At the HSE06 level, Ga substituting for Sn (next to 2 Ag, 6 Cu and 4 Ni) in Ni4AgCu4Sn3 in Cm (1 in 9) shows a substitution energy of -0.39 eV.
At the r2SCAN level, a zinc-for-gallium substitution ($\mathrm{Zn_{Ga}}$) (site 3 of 4) in Al$_{3}$Ga$_{4}$AsSb$_{6}$ in Cm (1 in 12) shows a substitution energy of 0.51 eV.
According to PBEsol+D3(BJ), a sodium-for-magnesium substitution ($\mathrm{Na_{Mg}}$) in Al$_{2}$MgBa$_{2}$As$_{4}$ in P$\bar{1}$ (1 in 4) (remark: doubtful: it includes the strain energy of another functional's geometry) has a substitution energy of 0.57 eV.
At the HSE06 level, an iodine-for-chlorine substitution ($\mathrm{I_{Cl}}$) in VBaO$_{3}$Cl in Pnma (1 in 8) shows a substitution energy of 1.69 eV.
According to r2SCAN+rVV10, a lithium-for-aluminum substitution ($\mathrm{Li_{Al}}$) in B2 AlIr in Pm$\bar{3}$m (1 in 16) has a substitution energy of 0.05 eV.
At the PBEsol level, Pb substituting for Al in La5Pd2Al in Fmmm (1 in 4) shows a substitution energy of -0.83 eV.
According to PBEsol, an arsenic-for-oxygen substitution ($\mathrm{As_{O}}$) (next to 1 Fe) in FeSr$_{4}$SbO$_{8}$ in Cmmm (1 in 16) (remark: not the ground state) has a substitution energy of 5.01 eV.
At the PBEsol level, a tantalum-for-aluminum substitution ($\mathrm{Ta_{Al}}$) (site 2 of 2) in strontium dialuminate in C2/c (1 in 8) shows a substitution energy of 3.99 eV.
At the r2SCAN+rVV10 level, Pt substituting for Ti (site 1 of 2) in D024 TiPd3 in P63/mmc (1 in 12) (remark: doubtful) shows a substitution energy of 2.56 eV.
At the TM level, a bismuth-for-arsenic substitution ($\mathrm{Bi_{As}}$) in InAg$_{2}$AsTe$_{4}$ in I$\bar{4}$ (1 in 4) shows a substitution energy of -0.65 eV.
At the HSE06+D3(BJ) level, As substituting for Te in WSTe in P-6m2 (1 in 8) shows a substitution energy of 0.41 eV.
According to vdW-DF3-opt1, a tantalum dopant on a vanadium site in NbVCu$_{2}$Ge$_{4}$ in P4mm (1 in 4) (remark: doubtful: it includes the strain energy of another functional's geometry) has a substitution energy of -0.18 eV.
According to PBEsol, a lead-for-tin substitution ($\mathrm{Pb_{Sn}}$) (6-fold site) in Sn$_{2}$In$_{3}$AgS$_{8}$ in R3m (1 in 4) has a substitution energy of 0.05 eV.
At the rev-vdW-DF2 level, an antimony-for-tellurium substitution ($\mathrm{Sb_{Te}}$) (site 2 of 2) in Pt$_{2}$SSe$_{2}$Te in Pm (1 in 4) (remark: doubtful: it includes the strain energy of another functional's geometry) shows a substitution energy of 0.27 eV.
According to r2SCAN+SOC, a niobium-for-titanium substitution ($\mathrm{Nb_{Ti}}$) (site 1 of 3) in VTa$_{4}$Ti$_{3}$C$_{4}$ in P3m1 (1 in 12) (remark: doubtful: it includes the strain energy of another functional's geometry) has a substitution energy of 0.08 eV.
At the r2SCAN level, a copper-for-silicon substitution ($\mathrm{Cu_{Si}}$) (site 2 of 2) in α-strontium metasilicate in C2/c (1 in 6) shows a substitution energy of 9.85 eV.
According to SCAN+rVV10, an indium-for-chromium substitution ($\mathrm{In_{Cr}}$) in CrMgF$_{6}$ in R$\bar{3}$ (1 in 4) (remark: doubtful: it includes the strain energy of another functional's geometry) has a substitution energy of 2.85 eV.
At the OFR2 level, a lead-for-arsenic substitution ($\mathrm{Pb_{As}}$) (4-fold site) in Rh$_{4}$TiCa$_{2}$As$_{3}$ in P$\bar{4}$m2 (1 in 9) (remark: doubtful: it includes the strain energy of another functional's geometry) shows a substitution energy of 1.71 eV.
At the mBEEF level, a lithium-for-mercury substitution ($\mathrm{Li_{Hg}}$) (site 6 of 7) in Hg$_{7}$Se$_{3}$Te$_{4}$ in Cm (1 in 21) (remark: doubtful: it includes the strain energy of another functional's geometry) shows a substitution energy of -1.29 eV.
According to PET-OMat-S (machine-learned potential), Sb substituting for Bi (site 2 of 2) in Ge2Bi2Te5 in R3m (1 in 8) (remark: doubtful: it includes the strain energy of another functional's geometry) has a substitution energy of 0.17 eV.
At the PET-OMat-S (machine-learned potential) level, Hf substituting for Ca in Ba2CaMg3 in P4/mmm (1 in 4) shows a substitution energy of 1.37 eV.
At the BEEF-vdW level, an indium-for-tin substitution ($\mathrm{In_{Sn}}$) in SnWS$_{2}$Se$_{2}$ in P$\bar{6}$m2 (1 in 4) (remark: doubtful: it relaxed to a cell whose proportions differ from the given one's by over 8%) shows a substitution energy of -0.03 eV.
According to r2SCAN+D3(BJ)-ATM, Ti substituting for Zr in Hf2ZrS4Se2 in P1 (1 in 4) has a substitution energy of 1.01 eV.
According to MS1, a zinc-for-iron substitution ($\mathrm{Zn_{Fe}}$) (13-fold site) in epsilon-Al$_{8}$Fe$_{5}$ (1 in 10) (remark: doubtful: it includes the strain energy of another functional's geometry) has a substitution energy of 0.62 eV.